Computed values

## tantalum carbide TaC (Fm-3m, #225), La diffusion via vacancies, on Ta's site, paired with a vacancy of Ta
optB86b-vdW on r2SCAN geometries results
remark: the same calculation in r2SCAN missed its lab check
activation energy of diffusion at a fixed vacancy concentration: 5.02 eV

## amorphous In-Zn-O with In:Zn = 5:1, H atom (of a hydroxyl; nearest O at 0.995 and 1.75 Å; its O has In at 2.17 Å (which has 5 O), In at 2.25 Å (6 O), In at 2.28 Å (6 O)) at interstitial H (charge -1; as a hydroxyl; nearest metals In at 2.6 Å, In at 2.6 Å, In at 2.7 Å, Zn at 2.9 Å and In at 2.9 Å)
LAK on r2SCAN geometries results
remark: such values missed their lab check, which had only other elements; a learned potential made the glass; it may ionize in a larger cell; metals trap two of the electrons, and in HSE06 such forms are almost never as stable as charge +1; includes a lasting rearrangement of the glass
C_Q(²H): 0.206 MHz
electric-field-gradient (EFG) asymmetry η: 0.04

## elementary step Si3H8* → SiH3SiHSiH3* + H* on NbSi2(10-12) (Si termination) with CH3O pre-adsorbed at 7.8 per nm², 1.53 nm² cell
harmonic transition-state theory on RPBE//rev-vdW-DF2 results
remark: the surface itself rearranges; the layer rearranges into a higher form than its reference, and a lower one may exist; the barrier may be too low, as DFT didn't follow the whole path
log10(k_rev/s⁻¹) at 300 °C, per site at unit coverages: 12.4

## O vacancy near an interface of the HfO2/SiO2/Si(001) stack, 1.7 Å into the amorphous SiO2 from interface 3, the second interface of SiO2 with HfO2, at a site bonded to 2 Si
TASK results
remark: one site in one model; shallow levels aren't counted
equilibrium charge state for any Fermi level position in the Si gap: 0.00 e

## amorphous Hf2Si2O5N2, reaction Hf-O + H2 → Hf-H + H-O of one molecule with one Hf-O bond, at one 2.33 Å bond picked as typical, with the attacked Hf bonded to 5 O and 2 N, and the leaving O to 1 Si and 2 Hf at angles of 87° and 108° to the bond
rev-vdW-DF2 on r2SCAN+rVV10 geometries results
remark: the same calculation in r2SCAN+rVV10 missed its lab check on reaction energies; a learned potential made the glass; other bonds change too; the search is unsure in glasses with a metal; the attacked bond doesn't fully break
ΔEr with respect to the isolated gas molecule and the empty glass host (exothermic if < 0): 1.18 eV

## elementary step CH3OH* → CH3* + OH* over Rh(111) at an (EtCp) precoverage of 1.9 per nm², 1.57 nm² cell
r2SCAN+rVV10//rev-vdW-DF2 results
remark: the same calculation in rev-vdW-DF2 missed its lab check on clean surfaces' barriers; the slab's lower magnetic state isn't used
Ea from the adsorbed reactant: 2.13 eV
ETS − E(separately adsorbed products): 2.46 eV
transition-state level on the energy profile, with the gas-phase reactant as zero: 1.45 eV

## *HCOOH → *CHOH + *O on PF3*-precovered Ir(111), 2.9 PF3* nm⁻², 1.03 nm² cell
rev-vdW-DF2 results
remark: this method missed its lab check on clean surfaces' barriers; any barrier to entering the layer is left out
transition-state level on the energy profile, with the gas-phase reactant as zero: 0.22 eV

## amorphous In-Ga-O with In:Ga = 1:1, O atom (bonded to 2 In and 2 Ga; 3.17 Å from the defect) at an O vacancy with one H 3.2 Å away (charge -1; as H on metal; the missing O was bonded to 3 In and 1 Ga; the metals nearest to the vacant site are Ga at 1.7 Å, In at 1.8 Å, In at 2.5 Å, Ga at 3.6 Å and Ga at 3.7 Å)
LAK on r2SCAN geometries results
remark: such values missed their lab check; a learned potential made the glass; metals trap two of the electrons, and in HSE06 such forms are almost never as stable as charge +1
¹⁷O quadrupolar coupling constant C_Q: 2.17 MHz

## post-reaction complex for the gas-phase ligand metathesis RhCl3 + GeH4 → RhHCl2 + GeH3Cl, singlet
PBE0-D3(BJ)//ωB97X-D3(BJ) results
remark: not checked against measurements; a ground state's spin is unsure
H_rel (298 K, separated reactants as zero): -186.8 kJ mol⁻¹

## InGaZnO4 with an amorphous structure, reaction Zn-O + H2 → Zn-H + H-O of one molecule with one Zn-O bond, at one 2.05 Å bond picked for a low transition state, with the attacked Zn bonded to 4 O, and the leaving O to 2 Ga and 2 Zn at angles of 99°, 113° and 126° to the bond, with the molecule beside it, before it reacts
r2SCAN+rVV10 results
remark: a learned potential made the glass
partial charge of the attacked zinc from Bader analysis: 1.32 e
leaving O Bader charge: -1.29 e
Bader charge of the molecule's attacking hydrogen: -0.02 e
Bader charge of the transferred hydrogen: 0.01 e

## hexagonal wurtzite Al0.67Sc0.33N(0001) slab between the Ti-terminated (111) surfaces of two TiN electrodes shorted together, 8 cation planes thick, ordered alloy with zigzag chains of the rarer cation, rock-salt TiN strained to fit the film, single domain, with Al in place of the metal of the electrode's first plane at its top interface, polarized away from the top interface
TASK on r2SCAN+rVV10 geometries results
remark: the same calculation in HSE06 missed its lab check; the electrode is strained by up to 5.6%; an interface reacted
electron Schottky barrier height with polarization pointing away from the interface: 0.91 eV
conduction-band offset from the electrode Fermi level (P toward the interface): 2.06 eV
hole Schottky barrier height with polarization pointing away from the interface: 3.03 eV
Schottky barrier for holes ΦBp (P toward the contact): 1.87 eV

## aqueous Si–N bond cleavage in Si(NHSiH3)2F-NHSiH3 (Si3N4 cluster model) by H2O with the assistance of H2SO4, 3 further explicit waters, etchant at 1 mol/L, its parts already together, associative path
LC-ωPBE-D3(BJ)/SMD//B3LYP-D4 results
remark: this method missed its lab check; the change with temperature is unreliable; another of the molecules may react from a side branch more easily; ωB97M-V's Si-N barriers are far below those from measured etch rates
log₁₀(k_TST/s⁻¹) per bond (80 °C, [preassociated etchant] = 1 M): 6.9
log₁₀(k_TST/s⁻¹) per bond (160 °C, [preassociated etchant] = 1 M): 6.1

## adsorbate-free Co(0001), C atom (in C2H5; bonded to 3 H and C) of the adsorbed product of the step ZnEt* → Zn* + Et* (earlier: ZnEt2 dissociates at its bond to Et), coverage 1.19 per nm²
PBEsol ΔSCF on r2SCAN+rVV10 geometries results
remark: its lab check passed, but had no case like this; the product may have lower forms
C 1s core-level binding energy relative to EF (calibrated against one experimental peak): 284.58 eV

## α-cristobalite SiO2(101) slab bearing 4.9 single silanols (≡Si-OH) per square nanometer of surface, band of the bend of OH bonded to Si and Zr (one mode per cell) at the reacting site after the step Zr-O-H* + HfCl4 → Zr-O-HfCl3* + HCl (earlier: ZrCl4 binds at O-H and loses Cl as HCl, then H2O replaces the grafted group's Cl with OH, releasing HCl (three times)), 1.6 nm² cell
DFT-PBEsol results
remark: not checked against measurements; the product may have lower forms
IR band intensity per simulation cell (electric field along the surface normal): 230 km/mol

## the reaction H2* → 2 H* on Al/Ir-terminated IrAl(110) precovered with 2.9 N(CH3)2 per nm², 1.02 nm² cell
rev-vdW-DF2 results
remark: this method missed its lab check on clean surfaces' barriers; the saddle is mainly another motion than the bond's breaking
Ea from the adsorbed reactant: 0.24 eV
ETS − E(separately adsorbed products): 1.60 eV
transition-state level on the energy profile, with the gas-phase reactant as zero: 0.16 eV

## diffusion of Si along a Σ9 (114)[1-10] symmetrical tilt grain boundary in body-centred cubic Mo
DFT-PBEsol results
remark: the same calculation in r2SCAN missed its lab check
relative stability of substitutional Si (energy above the lowest-energy Si state there): 0.00 eV
excess energy of the Si_Mo–V_Mo defect complex over the most favorable Si state there: 1.53 eV
excess energy of interstitial or interstitialcy Si over the most favorable Si state there: 0.97 eV

## β-Si3N4(0001) with NH2 and NH coverages of 6.0 and 6.0 nm⁻², band of the scissor of NH2 bonded to Si (6 modes per cell) at the reacting site before the step N-H* + HfBr4 → N-HfBr3* + HBr, 1.5 nm² cell
rev-vdW-DF2 results
remark: not checked against measurements
IR band intensity per simulation cell (electric field along the surface normal): 180 km/mol

## amorphous In-Zn-O with In:Zn = 1:5, O atom (bonded to 4 Zn; 3.32 Å from the defect) at an O vacancy holding one H (charge +1; as H on metal; the missing O was bonded to 4 Zn; nearest metals Zn at 1.9 Å, Zn at 1.9 Å, Zn at 2.1 Å, Zn at 2.6 Å and Zn at 3.2 Å)
DFT-r2SCAN results
remark: such values missed their lab check; a learned potential made the glass
¹⁷O quadrupolar coupling constant C_Q: -2.57 MHz
electric-field-gradient (EFG) asymmetry η: 0.41

## initially bare Pd(100), after adsorbing 13.2 Cl per nm², removal of one surface atom as Pd(g), 1.21 nm² cell
RPBE//r2SCAN+rVV10 results
remark: not checked against measurements; a rebuilt layer, which a real surface needn't reach; an upper bound; its electronic state is in doubt; r2SCAN+rVV10's magnetism here may be an artefact
lowest-energy removal cost among the sites examined, any ligands taken off the surface: 2.91 eV

## rutile (TiO2), W-on-Ti substitution (WTi), net spin 1 μB at charge +1 and 2 μB at charge 0
DD-r2SCAN + one-dimensional multiphonon theory with HSE06 coupling results
remark: depends on the cell's size; from an extrapolated curve; other routes probably dominate; such values missed their lab check badly, and real capture can be far faster
direct multiphonon-emission cross section for conduction-band electron capture at room temperature, q = +1: 2e-16 cm²

## solid Ti(C13H21)(C7H7) (C13H21 has SMILES CC(C)(C)c1cc[c-](C(C)(C)C)c1, C7H7 has SMILES C1=CC=C[CH-]C=C1), molecular crystal, space group P21/c, 4 formula units per primitive cell, hypothetical packing copied from the Zr analogue
rev-vdW-DF2 results
mass density: 1.267 g/cm^3
unit-cell length along the unique axis: 9.830 Å

## H-covered AlN(000-1), neutral Ga atom on Al's site, H on three top atoms in four, 1.00 nm² cell
ωB97M-V//r2SCAN+rVV10 results
remark: r2SCAN+rVV10 missed its lab check
segregation energy, 6th atomic layer → 2nd atomic layer (negative = favourable): -0.07 eV
segregation energy from the sixth to the fourth atomic layer, negative if favourable: -0.01 eV

## one additional N atom incorporated in an amorphous Ta50Si20N30 matrix, in one cell, at the highest saddle of the easiest endless path, with nearby atoms Si 1.70, Si 1.78, Ta 2.11, Ta 2.19 Å away, without zero-point energy
DFT-r2SCAN results
remark: not checked against measurements; exchange with the host's own atoms wasn't searched, and may be easier; for H in metallic glasses such barriers are mostly above the measured ones; a learned potential made the glass
Ea for permeation from N2(g) per atom: 0.88 eV

## IrAl3 (P63/mmc), (01-12) surface, Na3As-type structure, 16.0 Å slab, relaxed in the 1×1 cell, cut between atomic planes 0.89 Å apart, with Ir and Al outermost on both sides, for the Al atom 0.72 Å below the outermost atom
DFT-r2SCAN results
out-of-plane displacement Δz from the bulk site (positive outward): 0.01 Å
magnitude of the lateral shift from the unrelaxed bulk position: 0.08 Å
partial charge from Bader analysis: 1.34 e
shortest Al-Ir interatomic distance: 2.496 Å